compound; case; theory; remark; contact hyperfine parameter for O-17 [MHz]; ¹⁷O hyperfine principal value (smallest in magnitude) [MHz]; intermediate-magnitude ¹⁷O A-tensor principal component [MHz]; ¹⁷O hyperfine coupling Azz (largest-magnitude principal value) [MHz]
low-density a-InGaZnO4 (ρ = 4.75 g/cm³); "O atom (neighbours Ga at 1.79 Å (which has 3 O), Zn at 1.92 Å (4 O), In at 2.15 Å (5 O); 2.66 Å from the defect) at an O vacancy (charge +1; the missing O was bonded to 1 In and 2 Ga; nearest metals Ga at 1.9 Å, In at 2.2 Å, Ga at 2.6 Å, Zn at 3.2 Å and Zn at 3.3 Å)"; HSE06 on r²SCAN geometries; "not checked against measurements; a learned potential made the glass; this form is never the stable one in HSE06"; -54.0; -42.3; -43.0; -76.6
a-In–Ga–Zn–O with cation ratio In:Ga:Zn = 3:1:2; "O atom (neighbours Ga at 1.85 Å (which has 3 O), Zn at 1.99 Å (4 O), In at 2.22 Å (6 O); 2.9 Å from the defect) at an O vacancy holding one H (charge 0; as H on metal; the missing O was bonded to 3 In and 1 Ga; nearest metals Zn at 1.7 Å, Ga at 1.8 Å, In at 2.5 Å, Zn at 2.9 Å and Zn at 3.5 Å)"; r2SCAN; "not checked against measurements; a learned potential made the glass; this form is never the stable one in HSE06"; -51.6; -40.9; -41.2; -72.8
amorphous indium-gallium oxide (2:1 In:Ga); "O atom (neighbours In at 2.08 Å (which has 5 O), In at 2.16 Å (5 O), In at 2.17 Å (7 O), In at 2.38 Å (7 O); 2.75 Å from the defect) at an O vacancy (charge +1; the missing O was bonded to 4 In; nearest metals In at 1.9 Å, In at 2.1 Å, In at 2.3 Å, In at 2.5 Å and Ga at 3.4 Å)"; r2SCAN; "not checked against measurements; a learned potential made the glass; it may ionize in a larger cell; this form is never the stable one in HSE06"; -35.4; -28.8; -29.2; -48.1
amorphous In-Zn oxide (In:Zn = 1:5); "O atom (neighbours In at 2.18 Å (which has 6 O), Zn at 2.18 Å (4 O), Zn at 2.20 Å (5 O), In at 2.31 Å (5 O), In at 2.34 Å (6 O); H at 2.30 Å; 2.3 Å from the defect) at interstitial H (charge 0; as H on metal; nearest metals Zn at 1.7 Å, Zn at 2.2 Å, Zn at 2.6 Å, In at 2.6 Å and Zn at 2.6 Å)"; HSE06 on r²SCAN geometries; "a learned potential made the glass; this form is never the stable one in HSE06"; -47.7; -25.0; -25.1; -93.1
amorphous gallium-zinc oxide (1:5 Ga:Zn); "O atom (neighbours Ga at 1.85 Å (which has 3 O), Ga at 1.88 Å (4 O), Zn at 1.93 Å (4 O); 3.45 Å from the defect) at an O vacancy (charge +1; the missing O was bonded to 1 Ga and 2 Zn; nearest metals Ga at 1.8 Å, Zn at 2.0 Å, Zn at 2.7 Å, Zn at 2.8 Å and Zn at 2.8 Å)"; HSE06 on r²SCAN geometries; "not checked against measurements; a learned potential made the glass; this form is never the stable one in HSE06"; -39.3; -29.8; -30.1; -58.0
a-In–Ga–Zn–O with cation ratio In:Ga:Zn = 1:3:2; "O atom (neighbours Ga at 1.91 Å (which has 4 O), Zn at 2.00 Å (4 O), In at 2.16 Å (4 O), Zn at 2.22 Å (4 O); 3.09 Å from the defect) at an O vacancy holding one H (charge 0; as H on metal; the missing O was bonded to 2 In and 1 Ga; nearest metals In at 1.7 Å, In at 2.0 Å, Ga at 2.2 Å, Zn at 3.4 Å and Zn at 3.5 Å)"; r2SCAN; "not checked against measurements; a learned potential made the glass; this form is never the stable one in HSE06"; -43.3; -37.2; -37.4; -55.4
a-In–Ga–Zn–O with cation ratio In:Ga:Zn = 1:1:2; "O atom (neighbours Ga at 1.89 Å (which has 4 O), Zn at 1.97 Å (3 O), Zn at 2.13 Å (4 O), In at 2.60 Å (6 O); 3.42 Å from the defect) at an O vacancy (charge +1; the missing O was bonded to 1 In, 1 Ga and 2 Zn; nearest metals Zn at 1.9 Å, Zn at 1.9 Å, In at 2.2 Å, Ga at 2.9 Å and Ga at 3.6 Å)"; LAK on r²SCAN geometries; "not checked against measurements; a learned potential made the glass; it may ionize in a larger cell; this form is never the stable one in HSE06"; -30.7; -22.6; -22.9; -46.4
amorphous In-Ga-Zn oxide (In:Ga:Zn = 2:1:3); "O atom (neighbours Zn at 1.95 Å (which has 3 O), Zn at 1.96 Å (4 O), In at 2.18 Å (4 O); 2.54 Å from the defect) at an O vacancy (charge +1; the missing O was bonded to 1 In and 2 Zn; nearest metals Zn at 1.5 Å, In at 2.0 Å, Zn at 2.6 Å, Zn at 3.3 Å and Zn at 3.4 Å)"; HSE06 on r²SCAN geometries; "not checked against measurements; a learned potential made the glass; it may ionize in a larger cell; this form is never the stable one in HSE06"; -122; -100; -101; -165
a-In–Ga–Zn–O with cation ratio In:Ga:Zn = 1:3:6; "O atom (neighbours Ga at 1.87 Å (which has 3 O), Zn at 1.89 Å (3 O), Zn at 1.91 Å (4 O); 2.96 Å from the defect) at an O vacancy (charge +1; the missing O was bonded to 1 Ga and 3 Zn; nearest metals Zn at 1.8 Å, Ga at 1.8 Å, Zn at 2.4 Å, Zn at 2.7 Å and Zn at 3.3 Å)"; LAK on r²SCAN geometries; "not checked against measurements; a learned potential made the glass; this form is never the stable one in HSE06"; -52.3; -43.5; -43.6; -70.0
amorphous indium-gallium oxide (3:1 In:Ga); "O atom (neighbours In at 2.06 Å (which has 5 O), In at 2.07 Å (5 O), In at 2.14 Å (5 O); 1.8 Å from the defect) at an O vacancy holding one H (charge 0; as H on metal; the missing O was bonded to 4 In; nearest metals In at 1.9 Å, In at 2.0 Å, In at 2.4 Å, In at 3.8 Å and In at 3.8 Å)"; r2SCAN; "not checked against measurements; a learned potential made the glass; it may ionize in a larger cell; this form is never the stable one in HSE06"; -46.8; -40.5; -41.2; -58.6
a-In–Ga–Zn–O with cation ratio In:Ga:Zn = 2:3:1; "O atom (neighbours Ga at 1.85 Å (which has 4 O), Zn at 1.94 Å (4 O), Zn at 2.04 Å (4 O), In at 2.39 Å (4 O); 2.77 Å from the defect) at an O vacancy (charge +1; the missing O was bonded to 2 In, 1 Ga and 1 Zn; nearest metals Zn at 1.6 Å, In at 1.9 Å, In at 2.4 Å, Ga at 2.6 Å and Ga at 3.7 Å)"; HSE06 on r²SCAN geometries; "not checked against measurements; a learned potential made the glass; it may ionize in a larger cell; this form is never the stable one in HSE06"; -111; -100; -100; -134
a-In–Ga–Zn–O with cation ratio In:Ga:Zn = 2:1:2; "O atom (neighbours Zn at 1.92 Å (which has 5 O), In at 2.01 Å (4 O), In at 2.02 Å (5 O); 3.02 Å from the defect) at an O vacancy (charge +1; the missing O was bonded to 2 In and 1 Zn; nearest metals In at 2.0 Å, In at 2.1 Å, Zn at 2.3 Å, Zn at 2.9 Å and Ga at 3.6 Å)"; r2SCAN; "not checked against measurements; a learned potential made the glass; it may ionize in a larger cell; this form is never the stable one in HSE06"; -39.4; -32.6; -32.8; -52.8
amorphous In-Ga oxide (In:Ga = 1:5); "O atom (neighbours Ga at 1.82 Å (which has 4 O), Ga at 1.83 Å (4 O), In at 2.14 Å (4 O); 5.56 Å from the defect) at an O vacancy holding one H (charge 0; as H on metal; the missing O was bonded to 1 In and 2 Ga; nearest metals Ga at 1.8 Å, In at 2.1 Å, Ga at 2.7 Å, Ga at 3.5 Å and Ga at 3.6 Å)"; HSE06 on r²SCAN geometries; "not checked against measurements; a learned potential made the glass; it may ionize in a larger cell; this form is never the stable one in HSE06"; -187; -181; -181; -200
amorphous Ga-Zn oxide (Ga:Zn = 2:1); "O atom (neighbours Ga at 1.89 Å (which has 3 O), Ga at 1.92 Å (4 O), Ga at 1.92 Å (4 O); 2.55 Å from the defect) at an O vacancy (charge +1; the missing O was bonded to 2 Ga and 1 Zn; nearest metals Ga at 1.4 Å, Ga at 1.8 Å, Zn at 2.6 Å, Ga at 3.5 Å and Zn at 3.6 Å)"; HSE06 on r²SCAN geometries; "not checked against measurements; a learned potential made the glass; this form is never the stable one in HSE06"; -47.8; -35.9; -36.1; -71.4
a-In–Ga–Zn–O with cation ratio In:Ga:Zn = 1:2:1; "O atom (neighbours Ga at 1.80 Å (which has 3 O), Zn at 1.93 Å (4 O), In at 2.18 Å (6 O); 4.39 Å from the defect) at an O vacancy holding one H (charge 0; as H on metal; the missing O was bonded to 1 In and 2 Ga; nearest metals Ga at 1.9 Å, In at 2.1 Å, Ga at 2.6 Å, Zn at 2.7 Å and In at 3.3 Å)"; LAK on r²SCAN geometries; "not checked against measurements; a learned potential made the glass; this form is never the stable one in HSE06"; -28.4; -19.8; -20.5; -45.0
a-In–Ga–Zn–O with cation ratio In:Ga:Zn = 4:1:1; "O atom (neighbours In at 2.11 Å (which has 6 O), In at 2.23 Å (5 O), In at 2.26 Å (6 O), In at 2.48 Å (6 O); 2.39 Å from the defect) at interstitial H (charge 0; as H on metal; nearest metals In at 2.2 Å, In at 2.6 Å, Ga at 2.6 Å, In at 2.7 Å and In at 3.0 Å)"; r2SCAN; "a learned potential made the glass; the structure isn't a minimum in HSE06; this form is never the stable one in HSE06"; -25.4; -0.5; -1.0; -74.8
amorphous Ga-Zn oxide (Ga:Zn = 1:1); "O atom (neighbours Zn at 1.89 Å (which has 3 O), Ga at 1.92 Å (4 O), Zn at 2.07 Å (4 O); 2.4 Å from the defect) at an O vacancy (charge +1; the missing O was bonded to 1 Ga and 2 Zn; nearest metals Zn at 1.7 Å, Ga at 1.9 Å, Zn at 2.1 Å, Ga at 3.1 Å and Ga at 3.4 Å)"; r2SCAN; "not checked against measurements; a learned potential made the glass; this form is never the stable one in HSE06"; -40.4; -32.9; -33.0; -55.4
amorphous In-Zn oxide (In:Zn = 5:1); "O atom (neighbours Zn at 1.98 Å (which has 4 O), In at 2.11 Å (4 O), In at 2.19 Å (4 O), In at 2.31 Å (6 O); 2.42 Å from the defect) at an O vacancy (charge +1; the missing O was bonded to 3 In; nearest metals In at 2.0 Å, In at 2.0 Å, In at 2.3 Å, Zn at 3.4 Å and Zn at 3.5 Å)"; LAK on r²SCAN geometries; "not checked against measurements; a learned potential made the glass; it may ionize in a larger cell; this form is never the stable one in HSE06"; -102; -89.0; -90.0; -126
amorphous indium-zinc oxide (1:3 In:Zn); "O atom (neighbours Zn at 1.93 Å (which has 4 O), Zn at 2.02 Å (4 O), Zn at 2.04 Å (4 O), Zn at 2.20 Å (4 O); H at 2.30 Å; 2.3 Å from the defect) with the most spin in its sphere at an O vacancy holding two H (charge +1; as two H on metals; the missing O was bonded to 4 Zn; nearest metals Zn at 1.7 Å, Zn at 2.0 Å, Zn at 2.5 Å, Zn at 3.2 Å and Zn at 3.5 Å)"; r2SCAN; "a learned potential made the glass; the structure isn't a minimum in HSE06; this form is never the stable one in HSE06"; -36.0; -1.0; -2.0; -104
glassy In2O3; "O atom (neighbours In at 2.09 Å (which has 4 O), In at 2.19 Å (5 O), In at 2.37 Å (6 O), In at 2.46 Å (6 O); 2.35 Å from the defect) at an O vacancy (charge +1; the missing O was bonded to 4 In; nearest metals In at 2.0 Å, In at 2.2 Å, In at 2.3 Å, In at 2.7 Å and In at 3.4 Å)"; r2SCAN; "not checked against measurements; a learned potential made the glass; it may ionize in a larger cell; this form is never the stable one in HSE06"; -35.8; -27.3; -27.4; -52.6
amorphous indium-gallium oxide (1:1 In:Ga); "O atom (neighbours Ga at 1.94 Å (which has 3 O), Ga at 2.08 Å (5 O), In at 2.24 Å (6 O), In at 2.26 Å (6 O); 2.79 Å from the defect) at an O vacancy holding two H (charge +1; as H2; the missing O was bonded to 1 In and 2 Ga; nearest metals Ga at 1.8 Å, In at 2.1 Å, Ga at 3.0 Å, Ga at 3.0 Å and Ga at 3.2 Å)"; LAK on r²SCAN geometries; "not checked against measurements; a learned potential made the glass; it may ionize in a larger cell; this form is never the stable one in HSE06"; -46.6; -39.6; -39.8; -60.5
a-In–Ga–Zn–O with cation ratio In:Ga:Zn = 3:1:1; "O atom (neighbours In at 2.09 Å (which has 4 O), In at 2.21 Å (6 O), In at 2.26 Å (6 O), In at 2.27 Å (4 O); 2.47 Å from the defect) at an O vacancy (charge +1; the missing O was bonded to 2 In and 2 Zn; nearest metals Zn at 1.7 Å, In at 2.1 Å, Zn at 2.3 Å, In at 2.4 Å and In at 3.8 Å)"; HSE06 on r²SCAN geometries; "not checked against measurements; a learned potential made the glass; it may ionize in a larger cell; this form is never the stable one in HSE06"; -87.0; -73.0; -74.0; -113
glassy Ga2O3; "O atom (neighbours Ga at 1.84 Å (which has 3 O), Ga at 1.91 Å (5 O), Ga at 1.92 Å (4 O); 2.51 Å from the defect) at an O vacancy (charge +1; the missing O was bonded to 3 Ga; nearest metals Ga at 1.7 Å, Ga at 1.9 Å, Ga at 2.1 Å, Ga at 3.0 Å and Ga at 3.5 Å)"; r2SCAN; "not checked against measurements; a learned potential made the glass; this form is never the stable one in HSE06"; -60.8; -51.2; -51.6; -79.6
amorphous gallium-zinc oxide (5:1 Ga:Zn); "O atom (neighbours Ga at 1.84 Å (which has 4 O), Ga at 1.86 Å (4 O), Zn at 2.00 Å (4 O); H at 2.29 Å; 2.3 Å from the defect) at interstitial H (charge 0; as H on metal; nearest metals Zn at 1.9 Å, Ga at 2.2 Å, Ga at 2.8 Å, Ga at 2.9 Å and Ga at 3.0 Å)"; HSE06 on r²SCAN geometries; "a learned potential made the glass; this form is never the stable one in HSE06"; -53.1; -39.0; -39.1; -81.3
amorphous gallium-zinc oxide (1:2 Ga:Zn); "O atom (neighbours Ga at 1.86 Å (which has 4 O), Zn at 1.92 Å (4 O), Zn at 2.15 Å (4 O), Zn at 2.27 Å (4 O); 2.61 Å from the defect) at an O vacancy (charge +1; the missing O was bonded to 4 Zn; nearest metals Zn at 1.7 Å, Zn at 2.1 Å, Zn at 2.1 Å, Zn at 2.6 Å and Zn at 3.2 Å)"; HSE06 on r²SCAN geometries; "not checked against measurements; a learned potential made the glass; this form is never the stable one in HSE06"; -99.0; -92.0; -92.0; -113